First-principles data

According to r2SCAN+rVV10, Pt3SnBi2 in P63/mmc has a net spin moment of 0.00 μB per atom.